{"compound": "Ge2O6Zr", "space_group": "P-31m", "system": "shear strain of +4.5% between the [11-20] and [0001] directions", "method": "PBEsol", "energy relative to the unstrained cell [meV/atom]": 9.669, "shear stress [GPa]": 6.597}
{"compound": "stannite-type CdCu2SnTe4", "system": "+2.25% strain applied along the [100] axis", "method": "PBEsol", "energy relative to the unstrained cell [meV/atom]": 1.516, "uniaxial stress, positive in tension [GPa]": 0.773}
{"compound": "rutile tin dioxide", "space_group": "P42/mnm", "system": "+3.6% (110) biaxial strain", "method": "r2SCAN", "energy relative to the unstrained cell [meV/atom]": 48.11, "mean in-plane stress, positive in tension [GPa]": 16.38}
{"compound": "WMoS4", "space_group": "P-6m2", "system": "+4.5% biaxial strain in the (0001) plane, other dimensions held", "method": "r2SCAN+D3(BJ)", "energy relative to the unstrained cell [meV/atom]": 62.67, "mean in-plane stress, positive in tension [GPa]": 11.59}